We ran r²SCAN+rVV10 on butylphosphonic acid adsorbed on pristine (100) surface of TiN (lateral cell area: 1.16 nm²) (remark: the adsorbed molecule has all but reacted) and found that its shortest distance from the molecule's P to the surface's N is 1.66 angstrom, its shortest distance from the molecule's O to the surface's Ti is 2.11 angstrom, its Δd_max(P–O)/d0 upon adsorption is 15 % and its total Bader charge of the adsorbed molecule is -0.02 e.
When a C atom (bonded to 2 C and N) of intact adsorbed aniline on adsorbate-free Cu(111) (adsorbed at an areal density of 1.14/nm²) is calculated with r²SCAN on r²SCAN+rVV10 geometries, the ground-state partial charge on C from Bader analysis is 0.28 e, the net Bader charge of the core-ionized carbon atom, core-hole charge included is -0.88 e and the screening electrons gained by the adsorbate with the core hole (Bader count, which overstates charge transfer) is 0.70.
We ran LAK on r²SCAN geometries on an O atom (bonded to 2 In and 1 Ga; 1.81 Å from the defect) at interstitial H (charge -1; as a hydroxyl; nearest metals Ga at 2.4 Å, Ga at 2.5 Å, Zn at 2.5 Å, Zn at 3.2 Å and In at 3.4 Å) in amorphous InGaZnO4 of low density (4.75 g/cm³) (remark: such values missed their lab check; a learned potential made the glass; metals trap two of the electrons, and in HSE06 such forms are almost never as stable as charge +1; includes a lasting rearrangement of the glass; the sign means little, as η is near 1) and found that its NQCC C_Q for ¹⁷O is -2.41 MHz.
We ran HSE06 ΔSCF on r²SCAN geometries on an In atom (neighbours O at 2.12, 2.13, 2.16, 2.23, 2.28 and 2.28 Å; nearest metal In at 2.97 Å) in non-crystalline In-Zn oxide of metal composition In:Zn = 5:1 (non-defective cell, melt-quench realization 2) (remark: not checked against measurements; a learned potential made the glass) and found that its In 3d core-level binding energy shift relative to the In average in the defect-free film is -0.02 eV.
We ran a collision-limit estimate on PBE0-D3(BJ) on the gas-phase reaction BiCl2(OMe) → BiCl2 + OMe (remark: not checked against measurements) and found that its upper-bound log10 k(p→∞) at 200 °C, with k in s⁻¹ is -7.7, its upper-bound log10 k(p→∞) at 300 °C, with k in s⁻¹ is -3.1 and its upper-bound log10 k(p→∞) at 400 °C, with k in s⁻¹ is 0.1.
We ran HSE06-D3(BJ)//r²SCAN+rVV10 on the reaction CH3* + H* → CH4(g) (recombinative desorption) at the two atoms of one dimer (Ge-CH3 and Ge-H) on otherwise Cl-covered Si(001)-2×1 (2.36 nm² cell) (remark: its k-points omit Γ, so the gap may be too wide) and found that its E_LUMO of the reacted slab vs. vacuum (any gas-phase product removed) is -4.87 eV.
We ran r²SCAN on rescaled PBEsol geometries on a free-standing 1.2 nm thick (111) film of Co in Fm-3m (6 atomic layers) (remark: not checked against measurements) and found that its excess energy with respect to bulk at 0 K is 0.266 eV/atom and its effective surface energy γ_eff at 0 K (excess energy per nominal area) is 2.40 J/m^2.
When the recoil ejection of F from the surface of α-cristobalite SiO2(101) surface with 4.9 F atoms per nm² (kick 25° from the outward normal at a random open azimuth to the F atom, which has 1 F-Si bond to the surface and is outermost, 1.63 nm² cell at 0 K) is calculated with HSE06 on r²SCAN geometries (remark: not checked against measurements), the E_removal (neutral F to infinite separation, unrelaxed) is 6.93 eV.
When a Zn atom (bonded to 3 O and 1 H; to 4 O without the defect; 1.76 Å from the defect) at interstitial H (charge -1; as H on metal; nearest metals Zn at 1.7 Å, Zn at 1.8 Å, Zn at 2.6 Å, Zn at 3.3 Å and Zn at 3.3 Å) in non-crystalline Ga-Zn oxide of metal composition Ga:Zn = 1:5 is calculated with LAK on r²SCAN geometries (remark: such values missed their lab check; a learned potential made the glass; usually not the lowest form at this charge), the C_Q (e²qQ/h) of ⁶⁷Zn is -22.4 MHz.
When gaseous SnHEt3 (name: triethylhydridotin) is calculated with ωB97M-V//ωB97X-D3(BJ) (remark: not checked against measurements), the IE_v is 9.08 eV and the IP_ad is 8.19 eV.
When a neutral Zn atom interacting with a neutral Hf atom in vacuum (head-on approach along the lowest potential curve found, at the stated c.m. energy) is calculated with scalar-relativistic r²SCAN (remark: not checked against measurements; lacks spin-orbit coupling, which matters here), the classical turning point at 1 eV is 2.127 angstrom, the classical turning point at 3 eV is 1.930 angstrom, the classical turning point at 10 eV is 1.640 angstrom, the classical turning point at 30 eV is 1.369 angstrom and the classical turning point at 100 eV is 1.095 angstrom.
When a neutral Ni atom interacting with a neutral Mo atom in vacuum (head-on approach along the lowest potential curve found, at the stated c.m. energy) is calculated with scalar-relativistic r²SCAN (remark: not checked against measurements), the classical turning point at 1 eV is 1.724 angstrom, the classical turning point at 3 eV is 1.622 angstrom, the classical turning point at 10 eV is 1.447 angstrom, the classical turning point at 30 eV is 1.249 angstrom, the classical turning point at 100 eV is 1.014 angstrom and the classical turning point at 300 eV is 0.803 angstrom.
We ran rev-vdW-DF2 on cyclo[C(CHCH2)CHCHCHCH]_ad + O_ad → cyclo[C(CHCH)CHCHCHCH]_ad + OH_ad on the (211) surface of Ir and found that its d(C–H) at the transition state for the bond being cleaved is 1.42 angstrom, its H-O bond length in the transition state (forming bond) is 1.22 angstrom, its ν_imag of the transition state (magnitude, slab frozen) is 1457 cm⁻¹, its Bader charge on the adsorbate in the transition state (net) is -0.88 e and its zero-point energy contribution to the forward activation barrier is -0.19 eV.
We ran r²SCAN-D4//ωB97X-D3(BJ) on the gas-phase dissociative ionization e⁻ + PCl2(NEtMe) → PCl2⁺ + NEtMe + 2 e⁻ (remark: not checked against measurements) and found that its reaction threshold energy from thermochemistry at 0 K is 11.46 eV.
We ran DFT (r2SCAN) on Ti at the Mo/TaN coincidence phase boundary, (110) plane of Mo against the N-terminated (0001) plane of WC-type TaN (Γ = 1/1.05 atoms/nm², 15:14 interface supercell, twisted by 0.4°, TaN lattice strained 1.4% and -0.7%) (remark: not checked against measurements; an idealized interface, with no sites tried inside the TaN) and found that its min E_seg vs. substitutional solute in bulk Mo (E_seg < 0: segregation favored) is -1.04 eV.
When the Zr adatom on Al-terminated D023 Al3Zr(110) (most stable bulk-truncated termination) is calculated with RPBE + transition-state theory with r²SCAN vibrations (remark: the same calculation in r2SCAN missed its lab check on pure metals' adatoms; its lowest form is Zr on Al's site plus Al adatom), the log10 of the defect diffusion coefficient along [-110] in cm²/s at 300 °C is -11.5, the decimal logarithm of the thickness-weighted surface mass diffusivity δD in cm³/s at 100 °C, [-110] direction, in the stoichiometric crystal is -42.8, the decimal logarithm of the thickness-weighted surface mass diffusivity δD in cm³/s at 300 °C, [-110] direction, in the stoichiometric crystal is -31.3 and the decimal logarithm of the thickness-weighted surface mass diffusivity δD in cm³/s at 400 °C, [-110] direction, in the stoichiometric crystal is -28.1.